Computed values

Task: estimate the r2SCAN, for one domain at 0 K result for RbVB2O6 (space group Pna2_1).
Answer: magnitude of d33 along [001] 9.4 pC/N

Task: estimate the linear response in r2SCAN result for Y2B3C2 (space group Cmmm).
Answer: electron-phonon mass enhancement parameter λ 0.53